Formula	Symmetry	System	Method	Remark	E_f [eV]
Cd₃S₄TeZn₂	Imm2	neutral Te on the Zn site (next to 4 S), pure-element reservoirs, 30-atom supercell	DFT-LDA	doubtful: it includes the strain energy of another functional's geometry	2.6
VMo₂NbS₈ (vanadium molybdenum niobium sulfide)	Cm	neutral vacant Mo site (site 2 of 2), pure-element reservoirs, 24-atom supercell	r²SCAN+D3(BJ)	doubtful: the cell, or its vacuum, may be too small for this result	5.1
CGeRu₂Y	Cmcm	neutral interstitial C, pure-element reservoirs, 30-atom supercell	MS-PBEl	doubtful: it includes the strain energy of another functional's geometry	1.8
Mo₃S₄Se₂Te₂W	P3m1	neutral vacant Mo site (next to 6 Te), pure-element reservoirs, 36-atom supercell	rev-vdW-DF2	-	2.3
intermetallic Be₂Ru	P6₃/mmc	neutral vacant Be site (site 1 of 2), Be-rich case, periodic cell with 36 atoms	DFT-LDA	doubtful: it includes the strain energy of another functional's geometry	2.1
SbScSe₂Te	P1	neutral vacant Sc site (next to 6 Se), pure-element reservoirs, 30-atom supercell	r2SCAN meta-GGA	doubtful: it includes the strain energy of another functional's geometry	5.7
intermetallic MgAuCu₂	P4/mmm	neutral vacant Mg site, pure-element reservoirs, 32-atom supercell	HSE06 hybrid DFT	doubtful: it includes the strain energy of another functional's geometry	1.5
intermetallic Au₃CuSn₄	P3̄m1	neutral vacant Au site (site 2 of 4), pure-element reservoirs, 48-atom supercell	r²SCAN+SOC	doubtful: it includes the strain energy of another functional's geometry	0.5
CCl₆SeSr₆	P4/mmm	neutral vacant Cl site (site 1 of 3), pure-element reservoirs, 28-atom supercell	DFT (PBEsol)	-	4.5
ZrNbGe2Sb2	P4mm	neutral C interstitial, 24-atom cell, from the pure elements	AM05	doubtful: it includes the strain energy of another functional's geometry	2.3
intermetallic SrPtZn	P4/nmm	neutral Sr on the Zn site, pure-element reservoirs, 24-atom supercell	DFT-LDA	doubtful: it includes the strain energy of another functional's geometry	0.3
CaPtP	P213	neutral N interstitial, 24-atom cell, from the pure elements	HSE06 hybrid DFT	doubtful: it includes the strain energy of another functional's geometry	1.0